First-principles data

Crystal, Symmetry, Method, Remark, Result
ZrPdSi, "P-62m, No. 189", PET-OMat-S (machine-learned potential), -, elastic stiffness coefficient c44 96.97 GPa; ν_VRH 0.298; longitudinal wave speed cL in a polycrystal 5.705 km/s; aggregate shear-wave velocity VS 3.059 km/s; Debye temperature ΘD from the average sound velocity 398.1 K
LaH2Cl, "R-3m, No. 166", PET-OMAD-S+D3(BJ) (machine-learned potential), -, elastic stiffness coefficient c44 11.77 GPa; ν_VRH 0.309
Ni2FeGaN, P4/mmm, PET-OMat-S (machine-learned potential), -, elastic stiffness coefficient c44 58.04 GPa; ν_VRH 0.340; longitudinal wave speed cL in a polycrystal 6.129 km/s; aggregate shear-wave velocity VS 3.021 km/s; Debye temperature ΘD from the average sound velocity 456.3 K
Ti3Ag3Pd2, "R-3m, No. 166", SevenNet-l3i5 (machine-learned potential), -, elastic stiffness coefficient c44 28.93 GPa; ν_VRH 0.381; longitudinal wave speed cL in a polycrystal 4.651 km/s; aggregate shear-wave velocity VS 2.038 km/s; Debye temperature ΘD from the average sound velocity 267.3 K
CaMnF6, R-3, PET-OMat-S+D3(BJ) (machine-learned potential), -, elastic stiffness coefficient c44 33.19 GPa; ν_VRH 0.153; longitudinal wave speed cL in a polycrystal 3.747 km/s; aggregate shear-wave velocity VS 2.399 km/s; Debye temperature ΘD from the average sound velocity 321.9 K
SbCr2AlO6, "R3, No. 146", HSEsol, -, elastic stiffness coefficient c44 105.6 GPa; largest atomic spin magnetic moment 2.599 Bohr magnetons; ν_VRH 0.311; longitudinal wave speed cL in a polycrystal 7.686 km/s; aggregate shear-wave velocity VS 4.021 km/s; Debye temperature ΘD from the average sound velocity 617.2 K
MgZrPd2, "P6_3/mmc, No. 194", EAM (force field), doubtful: it relaxed to a cell whose proportions differ from the given one's by over 8%, elastic stiffness coefficient c44 20.03 GPa; ν_VRH 0.402; longitudinal wave speed cL in a polycrystal 4.634 km/s; aggregate shear-wave velocity VS 1.879 km/s; Debye temperature ΘD from the average sound velocity 236.8 K
CsClF, I4/mmm, SevenNet-0 (machine-learned potential), -, elastic stiffness coefficient c44 1.46 GPa; ν_VRH 0.367; longitudinal wave speed cL in a polycrystal 2.385 km/s; aggregate shear-wave velocity VS 1.092 km/s; Debye temperature ΘD from the average sound velocity 117.8 K
CrRh12Zn3, "P4/mmm, No. 123", PET-OMat-S (machine-learned potential), -, elastic stiffness coefficient c44 120.3 GPa; ν_VRH 0.309; longitudinal wave speed cL in a polycrystal 5.372 km/s; aggregate shear-wave velocity VS 2.825 km/s; Debye temperature ΘD from the average sound velocity 391.3 K
Ti5Co4Pt, "P4/mmm, No. 123", EAM (force field), doubtful: it relaxed to a cell whose proportions differ from the given one's by over 8%, elastic stiffness coefficient c44 88.86 GPa; ν_VRH 0.371; longitudinal wave speed cL in a polycrystal 5.089 km/s; aggregate shear-wave velocity VS 2.307 km/s; Debye temperature ΘD from the average sound velocity 317.2 K
PdSn3P4, "I-42m, No. 121", SevenNet-l3i5 (machine-learned potential), -, elastic stiffness coefficient c44 7.05 GPa; ν_VRH 0.431; longitudinal wave speed cL in a polycrystal 3.788 km/s; aggregate shear-wave velocity VS 1.323 km/s; Debye temperature ΘD from the average sound velocity 153.4 K
CsRb2ReO4, I-4, GGA-PBEsol, -, elastic stiffness coefficient c44 12.08 GPa; ν_VRH 0.320; longitudinal wave speed cL in a polycrystal 2.928 km/s; aggregate shear-wave velocity VS 1.508 km/s; Debye temperature ΘD from the average sound velocity 180.2 K
Ca4N2HBr, R-3m, PET-OMat-S+D3(BJ) (machine-learned potential), -, elastic stiffness coefficient c44 31.19 GPa; ν_VRH 0.220; longitudinal wave speed cL in a polycrystal 5.799 km/s; aggregate shear-wave velocity VS 3.474 km/s; Debye temperature ΘD from the average sound velocity 439.5 K
AgLi2LaBi2, "P-3m1, No. 164", optB86b-vdW, -, elastic stiffness coefficient c44 15.49 GPa; ν_VRH 0.352; longitudinal wave speed cL in a polycrystal 2.900 km/s; aggregate shear-wave velocity VS 1.385 km/s; Debye temperature ΘD from the average sound velocity 160.8 K
Ca3Ga2O6, R-3c, SevenNet-0+D3(BJ) (machine-learned potential), -, elastic stiffness coefficient c44 23.24 GPa; ν_VRH 0.392
TaWCo4, P-3m1, PET-OMat-S (machine-learned potential), -, elastic stiffness coefficient c44 79.05 GPa; ν_VRH 0.303; longitudinal wave speed cL in a polycrystal 5.150 km/s; aggregate shear-wave velocity VS 2.739 km/s; Debye temperature ΘD from the average sound velocity 394.1 K